crystal & space group & theory & result \\
\hline
SrSb$_{2}$B$_{4}$O$_{12}$ & C2/c, no. 15 & r2SCAN + SOC & valence spin splitting 0.00 meV; valence spin splitting coefficient α 0.00 eV Å; conduction spin splitting 0.00 meV; conduction spin splitting coefficient α 0.00 eV Å \\
La$_{3}$Rh$_{2}$Pd$_{2}$Sn$_{4}$ & Immm, no. 71 & DFT-r2SCAN & colour CIELAB (L*) 72; colour CIELAB (a*) -1; colour CIELAB (b*) 2; colour CIELAB (C*) 3 \\